DFT results

- single Hf-for-Si substitution 0.7 Å under the mixed Si–Ti termination of TiSi(210), axes b < c < a: BEEF-vdW on rescaled rev-vdW-DF2 geometries (remark: the same calculation in rev-vdW-DF2 missed its lab check on pure metals) E_sub (Hf replacing Si, solid Hf and Si as references) 2.88 eV, seg. energy (ref. like site at depth 5.0 Å, negative favors this site) -0.62 eV